Simulation summary

PET-OMat-S (machine-learned potential) predicts that Mg3 Se1 Te2 in Immm, orthorhombic has a lowest optical phonon frequency at Γ (imaginary shown as negative) of 50.49 cm^-1.
SevenNet-0 (machine-learned potential) gives Nb1 O8 Zr3 in Pmm2, orthorhombic a lowest optical phonon frequency at Γ (imaginary shown as negative) of 92.07 cm^-1.
PET-MAD-S 1.6+D3(BJ) (machine-learned potential) gives GaAlAsSb in R3m (+1% biaxial strain in the (0001) plane) a lowest optical phonon frequency at Γ (imaginary shown as negative) of 58.67 cm^-1.
GFN1-xTB (tight binding) predicts that GaAl3As4 in Amm2 (-2.4% biaxial strain in the (100) plane) has a lowest optical phonon frequency at Γ (imaginary shown as negative) of 29.15 cm^-1.
MACE-MPA-0+D3(BJ) (machine-learned potential) predicts that β-Si3N4 in P63/m (-2.4% biaxial strain in the (0001) plane) has a lowest optical phonon frequency at Γ (imaginary shown as negative) of 146.9 cm^-1.
SevenNet-0 (machine-learned potential) predicts that Al2 Cu1 Pt1 Ru2 in P4/mmm, tetragonal has a lowest optical phonon frequency at Γ (imaginary shown as negative) of 73.23 cm^-1.
PBE predicts that CuAu-I ordered GaInAs2 in P-4m2, tetragonal has a lowest optical phonon frequency at Γ (imaginary shown as negative) of 59.65 cm^-1.
GFN1-xTB (tight binding) predicts that In4 P3 Sb1 in P-43m, cubic ((001) biaxial strain, ε = +1.6%) has a lowest optical phonon frequency at Γ (imaginary shown as negative) of 27.05 cm^-1.
r²SCAN gives ZrTaC2 in P4/mmm (+6.75% shear strain between [001] and [110]) a lowest optical phonon frequency at Γ (imaginary shown as negative) of 174.1 cm^-1.
CHGNet 0.3.0 (machine-learned potential) predicts that lonsdaleite silicon (+1.2% uniaxial deformation along [1-100]) has a lowest optical phonon frequency at Γ (imaginary shown as negative) of 147.4 cm^-1.
revPBE+D3(BJ) predicts that Ag1 Al1 S1 Se1 in R3m, rhombohedral ((0001) biaxial strain, ε = +1.5%) has a lowest optical phonon frequency at Γ (imaginary shown as negative) of 35.29 cm^-1.
PET-OMAD-S (machine-learned potential) predicts that tetragonal SrC2 in I4/mmm (+1.5% uniaxial strain along [110]) has a lowest optical phonon frequency at Γ (imaginary shown as negative) of 162.6 cm^-1.
PBEsol gives sodium oxide in Fm-3m, cubic ((110) biaxial strain, ε = +1.6%) a lowest optical phonon frequency at Γ (imaginary shown as negative) of 226.5 cm^-1, a mean electronic dielectric constant ε∞ of 3.278 and a long-wavelength index of refraction (isotropic average) of 1.810.
PET-OMat-S (machine-learned potential) gives a nanosheet of Hf1 Se1 Te1 a lowest optical phonon frequency at Γ (imaginary shown as negative) of 46.86 cm^-1.
MACE-MPA-0 (machine-learned potential) predicts that Ge2 O8 Si1 Sn1 in Cmmm, orthorhombic has a lowest optical phonon frequency at Γ (imaginary shown as negative) of 160.8 cm^-1.
PBEsol gives chalcopyrite copper aluminum ditelluride (+1.2% uniaxial deformation along [110]) a lowest optical phonon frequency at Γ (imaginary shown as negative) of 53.72 cm^-1.
PET-OMAD-S (machine-learned potential) gives Lu in P63/mmc (-1.5% uniaxial strain along [0001]) a lowest optical phonon frequency at Γ (imaginary shown as negative) of 67.20 cm^-1.
PBE predicts that AlTaO4 in Cmmm (+2% biaxial strain in the (100) plane) (remark: doubtful) has a lowest optical phonon frequency at Γ (imaginary shown as negative) of -53.35 cm^-1.
PBEsol gives Ba2LaTaO6 in Pmm2 (at 2 GPa) a lowest optical phonon frequency at Γ (imaginary shown as negative) of 33.42 cm^-1, a mean electronic dielectric constant ε∞ of 4.303 and a long-wavelength index of refraction (isotropic average) of 2.075.
PET-OMat-S (machine-learned potential) gives Al1 As2 Ga2 Sb1 in P3m1, trigonal (+0.5% uniaxial deformation along [11-20]) a lowest optical phonon frequency at Γ (imaginary shown as negative) of 46.25 cm^-1.
MACE-MPA-0 (machine-learned potential) predicts that Ca1 Cd1 O2 in P4/mmm, tetragonal has a lowest optical phonon frequency at Γ (imaginary shown as negative) of -170.9 cm^-1.
MACE-MPA-0 (machine-learned potential) predicts that Ca1 Ir1 O4 Sr1 in I4mm, tetragonal has a lowest optical phonon frequency at Γ (imaginary shown as negative) of -25.83 cm^-1.
CHGNet 0.3.0+D3(BJ) (machine-learned potential) predicts that a nanosheet of molybdenum ditelluride (uniaxial strain of -0.8% in the sheet plane, transverse to the shortest primitive vector) has a lowest optical phonon frequency at Γ (imaginary shown as negative) of 96.33 cm^-1.
PBE predicts that ilmenite magnesium titanate has a lowest optical phonon frequency at Γ (imaginary shown as negative) of 215.6 cm^-1, a mean electronic dielectric constant ε∞ of 4.701, a long-wavelength index of refraction (isotropic average) of 2.168 and a birefringence Δn (ne − no) of -0.305. As measured, MgTiO3 (R-3) has a refractive index of 2.19 (geikielite (hexagonal), mean index).